DFT results

SevenNet-l3i5 (machine-learned potential) gives the (100) face of scandium nickel germanide (ScNi₂Ge₂) (I4/mmm) (3.9 Å film) a surface energy of 1.04 J/m².

r2SCAN gives gadolinium monosilicide (010) (Pnma) (7.7 Å film) a surface energy of 1.11 J/m².

HISS predicts that the (010) face of scandium gallium nitride (Sc₃Ga₂N₅) (Immm) (6.7 Å film) (remark: doubtful: it includes the strain energy of another functional's geometry) has a surface energy of 1.18 J/m².

MEAM (force field) predicts that the (100) face of Ni-Cu compound Ni₃Cu₄ (C2/m) (4.1 Å film) has a surface energy of 1.43 J/m².

PBEsol predicts that the (101) face of Ta-Ru compound Ta₂Ru (P4/mmm) (12.1 Å film) has a surface energy of 3.11 J/m².

PET-OMat-S (machine-learned potential) predicts that the (110) surface of Ta3W4Cr (P4/mmm) (6.7 Å film) has a surface energy of 2.80 J/m².

PET-OMat-S (machine-learned potential) gives the (0001) face of hafnium indium nitride (Hf₆In₂N) (P-3m1) (10.2 Å film) a surface energy of 1.51 J/m².

HSE06 predicts that the (110) face of Ru-Rh-Co compound RuRhCo (I4mm) (9.3 Å film) (remark: doubtful: it includes the strain energy of another functional's geometry) has a surface energy of 2.16 J/m².

PBEsol gives the (10-10) face of Ag-Cu compound Ag₅Cu₄ (P31m) (4.1 Å film) a surface energy of 1.33 J/m².

r2SCAN predicts that Ba₂ZnNAs (010) (P2₁/m) (8.3 Å film) has a surface energy of 0.76 J/m².

r2SCAN+SOC predicts that the (100) face of lanthanum hafnium niobium nitride (LaHfNbN₃) (P2₁/m) (16.7 Å film) (remark: doubtful: it includes the strain energy of another functional's geometry) has a surface energy of 2.22 J/m².

HSE06 gives the (11-20) surface of La2NiTiO6 (R-3) (11.1 Å film) (remark: not the ground state) a surface energy of 1.03 J/m².

r2SCAN+D4 predicts that the (11-20) face of sodium lithium oxide (NaLiO₂) (P6₃/mmc) (8.2 Å film) has a surface energy of 0.91 J/m².

PBEsol gives the (100) face of barium calcium copper oxide (BaCaCuO₃) (C2/m) (6.2 Å film) a surface energy of 0.58 J/m².

CHGNet 0.3.0 (machine-learned potential) gives the (110) face of Mg-Pd-Ga compound MgPd₂Ga (Fm-3m) (6.5 Å film) a surface energy of 0.46 J/m².

PBEsol predicts that the (11-20) face of Co-Ag-Cu compound Co₃AgCu₂ (P3m1) (7.7 Å film) has a surface energy of 1.86 J/m².

LDA predicts that the (100) face of V-Mo compound V₇Mo₂ (C2/m) (9.0 Å film) (remark: doubtful: it includes the strain energy of another functional's geometry) has a surface energy of 3.28 J/m².

PBEsol+SOC gives the (100) surface of KGdTe4 (P4/nbm) (6.7 Å film) a surface energy of 0.43 J/m².

r2SCAN+rVV10+SOC gives the (100) face of francium silver fluoride (FrAgF₅) (C2/m) (13.3 Å film) (remark: doubtful: it includes the strain energy of another functional's geometry) a surface energy of 0.20 J/m².

optB88-vdW gives In₂Ga₂BAs₅ (100) (I-4m2) (7.9 Å film) (remark: doubtful: it includes the strain energy of another functional's geometry) a surface energy of 0.58 J/m².

HSE06 predicts that the (101) surface of CaMnSb2 (P4/nmm) (11.9 Å film) (remark: not the ground state; doubtful: it includes the strain energy of another functional's geometry) has a surface energy of 0.76 J/m².

r2SCAN predicts that the (11-20) face of Sr-Co-Ni compound SrCoNi₂ (R-3m) (6.0 Å film) has a surface energy of 1.39 J/m².

BEEF-vdW predicts that the (101) face of Ba-Sr-Mg compound Ba₅Sr₄Mg (P4/mmm) (8.6 Å film) (remark: doubtful: it includes the strain energy of another functional's geometry) has a surface energy of 0.42 J/m².

MS-B86bl gives the (010) surface of Ti3B4 (Immm) (8.1 Å film) (remark: doubtful: it includes the strain energy of another functional's geometry) a surface energy of 3.67 J/m².

r2SCAN predicts that Cu₂SbTe₃ (010) (Cc) (14.7 Å film) has a surface energy of 0.11 J/m².

MEAM (force field) predicts that the (100) face of Fe-Pd compound Fe₅Pd₇ (C2/m) (6.6 Å film) has a surface energy of 2.16 J/m².

PET-MAD-S 1.6+D3(BJ) (machine-learned potential) gives the (10-10) face of sodium iridium sulfide (NaIrS₂) (P-3m1) (6.3 Å film) a surface energy of 1.14 J/m².

HSE06 gives BaSbAs (010) (P2₁/m) (4.3 Å film) (remark: doubtful: it includes the strain energy of another functional's geometry) a surface energy of 0.47 J/m².

r2SCAN predicts that the (010) face of magnesium mercury zinc sulfide (MgHgZnS₃) (Imm2) (6.0 Å film) has a surface energy of 0.51 J/m².

HSE06 gives the (110) face of Au-Cu compound Au₅Cu₃ (P4/mmm) (8.0 Å film) (remark: doubtful: it includes the strain energy of another functional's geometry) a surface energy of 1.10 J/m².

SevenNet-0 (machine-learned potential) gives RbGeO₆I (11-20) (P312) (10.1 Å film) a surface energy of 0.63 J/m².

PBEsol gives the (10-10) face of rubidium thallium iodide (RbTlI₂) (R-3m) (4.3 Å film) a surface energy of 0.18 J/m².